Simulation summary

Calculations on CsO4RbRu (No. 11) with r²SCAN yield an average atomic basin volume of cesium from Bader analysis of 34.9 Å3, an average atomic basin volume of rubidium from Bader analysis of 25.5 Å3, an average atomic basin volume of ruthenium from Bader analysis of 12.9 Å3 and an average atomic basin volume of oxygen from Bader analysis of 18.5 Å3.
With r²SCAN, we obtain for Cr3Ni12Zn (No. 123) an average atomic basin volume of chromium from Bader analysis of 9.7 Å3, an average atomic basin volume of nickel from Bader analysis of 11.3 Å3 and an average atomic basin volume of zinc from Bader analysis of 10.4 Å3.